First-principles data

crystal & symmetry & case & functional & calculated band gap Eg [eV] \\
\hline
HfTiNi2 & P21/m & (010) surface, 9.9 Å film & MS1 & 0.00 \\